Simulation summary

- AlN (Fm-3m), (110) surface, 7.2 Å film: PBE+D3(BJ) E_vac − E_VBM 4.4 eV; vs expt.: AlN (P63mc): ionisation energy = 9.5 eV (air-exposed epitaxial film, unchanged after sputter and anneal, synchrotron ARUPS)
- NbTiS4 (P-6m2, No. 187), neutral Ti_{Nb} defect, 24-atom supercell, referenced to the pure elements: PBE+D3(BJ) E_f -0.1 eV
- beta-Si3N4, neutral V_{Si} defect, supercell of 28 atoms: PBEsol (remark: doubtful: the moment doesn't fit the electron count, so bands are partly filled on this k-mesh) calculated maximum gap around the Fermi energy 3.357 eV, calculated ε(lowest unoccupied) − ε(highest occupied) 0.000 eV; vs expt.: undoped Si3N4 (amorphous): band gap = 5.0 eV (approximate value)
- W4TeS7, nanosheet: PBE (remark: doubtful: it includes the strain energy of another functional's geometry) ΔE_mix vs. isostructural 2D WTe2 and 2D WS2 -1.079 meV atom⁻¹
- InGa2Al3N6 (Cm, No. 8), neutral V_{N} defect (next to 3 Al and 1 Ga), 36-atom supercell, referenced to the pure elements: PET-OMat-S (machine-learned potential) E_f 4.1 eV
- Cs2SiCl3F3 (Fmm2, No. 42): PBEsol formation energy per atom -2.4 eV per atom
- CdP2 (Pna21), neutral P vacancy (site 1 of 2), 24-atom cell: r2SCAN maximum atomic displacement in the host lattice 0.352 Å
- Pt7Au (Fm-3m, No. 225): r2SCAN (remark: doubtful) enthalpy of mixing ΔH_mix with respect to pure Fm-3m platinum and Fm-3m gold 24.70 meV atom⁻¹
- AgMg3 (P6_3/mmc, No. 194), (0001)-oriented surface, d_slab = 12.2 Å: PBEsol (remark: doubtful) density of states within about 0.2 eV of the Fermi energy 0.410 states/eV per atom
- MoSSe (P-6m2, No. 187): r2SCAN+D3(BJ) lattice constant a 3.233 Å, c lattice constant 25.33 Å
- orthorhombic SnS (Pnma, No. 62), (010)-oriented surface, d_slab = 4.0 Å: HSE06@PBE calculated minimum vertical band gap 1.973 eV; vs expt.: bulk SnS (orthorhombic, Pnma): smallest direct gap = 1.3 eV (approximate)
- WMo2SnTe8 (Pm, No. 6), Sb_{Te} defect (site 8 of 8), substituted fraction x = 1/16: r2SCAN+D3(BJ) lattice constant a 6.383 Å, b lattice parameter 3.555 Å, c lattice constant 13.98 Å, average distance from the dopant site to its 3 nearest neighbors 2.789 Å, relative change in volume per atom -1.425 %
- CaHBr (P4/nmm, No. 129), nanosheet, 3L: PBE+D3 E_vac − E_VBM 6.8 eV
- wurtzite AlSb, (10-10)-oriented surface, d_slab = 3.8 Å: PBEsol mean nearest-neighbor separation 2.630 Å, slab thickness d between the centres of the outermost atoms 1.993 Å, closest atom–atom distance 2.630 Å
- LiPt (P-6m2, No. 187), (11-20)-oriented surface, d_slab = 6.9 Å: PBE γ_surf 1.4 J/m²
- Al3InSb2As2 (Cmm2, No. 35): PBE+D3 me* 0.08 mₑ